{"compound": "tetragonal ScMnRuSi2", "space_group": "I-4m2, No. 119", "method": "r²SCAN", "average volume of scandium atoms by Bader partitioning [Å³]": 11.4, "average volume of manganese atoms by Bader partitioning [Å³]": 12.1, "average volume of ruthenium atoms by Bader partitioning [Å³]": 19.8, "average volume of silicon atoms by Bader partitioning [Å³]": 16.7}
{"compound": "rhombohedral Pb4LuSb3O13", "space_group": "R3m, No. 160", "method": "r²SCAN", "shortest Sb–O bond length [angstrom]": 1.94, "shortest Lu–O bond length [angstrom]": 2.18, "shortest Pb–O bond length [angstrom]": 2.28}
{"compound": "monoclinic La6PdSe5", "space_group": "C2/m, No. 12", "method": "HSE06", "calculated E_gap [eV]": 0.00}
{"compound": "orthorhombic Co3GeN", "space_group": "Cmcm, No. 63", "method": "r²SCAN", "number of electrons in occupied 2p states per N atom": 4.2, "DOS-weighted average of E − EF over occupied N 2p states [eV]": -6.54}